Simulation summary

Fe4Co4Ni5 (I4/m), (100) surface, 4.5 Å film
functional: PET-OMat-S (machine-learned potential)
specific surface energy: 2.57 J/m2

tetragonal BaMgAu (No. 129)
functional: HSE
density of states N(E) averaged over approximately E_F ± 0.2 eV: 0.611 states/eV per atom

trigonal Sc2Zr3N4 (10-10) (No. 164), 5.6 Å film
functional: HSE
work function: 3.52 eV

rhombohedral Cu4Al3 (No. 148), Zn-on-Cu substitution (next to 7 Al and 7 Cu), 12.5% Zn
functional: MN15-L
density of states N(E) averaged over approximately E_F ± 0.4 eV: 0.250 states/eV per atom

HfPt4S4Se6 (C2/m), sheet, 2 layers
functional: optB88-vdW
conduction band minimum below the vacuum level: 4.81 eV

cubic zirconium pyrovanadate (No. 205), Sb-on-Zr substitution, 1 in 4
functional: GGA-PBEsol
ΔE_sub: 7.18 eV

triclinic ordered Ga1.5Al0.5NSb (No. 1), neutral N vacancy defect (site 2 of 4), 32-atom cell
functional: GGA-PBEsol
density of states N(E) averaged over approximately E_F ± 0.4 eV: 0.226 states/eV per atom

orthorhombic Mn2CoB2 (No. 65), Ni-on-Co substitution, 1 in 6
functional: r²SCAN
density of states N(E) averaged over approximately E_F ± 0.4 eV: 0.398 states/eV per atom
spin polarization near E_F: 18.38 %
total spin magnetic moment of the cell: 41.75 μB
maximum spin magnetic moment on a single atom: 2.873 μB

monoclinic Nb3VO8 (No. 6)
functional: DFT-LDA
remark: doubtful: it includes the strain energy of another functional's geometry
formation energy: -2.81 eV atom⁻¹

PbSe2 (I4/mcm), Er substituting for Pb, 1 in 8
functional: GGA-PBEsol
ΔE_sub: -3.21 eV

monoclinic Co3NiSi8 (No. 12), neutral Co-on-Si antisite defect (site 4 of 4), 36-atom cell
functional: TM
density of states N(E) averaged over approximately E_F ± 0.4 eV: 0.332 states/eV per atom
spin polarization near E_F: -4.20 %

trigonal Co2In3 (No. 164)
functional: r²SCAN
magnetic moment per atom: 0.44 μB per atom